DFT results

Q: What does HISS give for interstitial O near the interface of amorphous Al2O3 on amorphous SiO2 (5.5 Å into the amorphous Al2O3 from interface 2, bonded to 1 O at charge +2, bonded to 2 Al at charge -2) (remark: one site in one model; a metastable level in HSE06; includes a wider rearrangement of the stack; the defect moves or rebonds away from this site; not converged with the cell's size; its depth differs with its charge; the same calculation in HSE06 missed its lab check)?
A: The Et − Ev (0/-1), a-Al2O3 is 3.46 eV.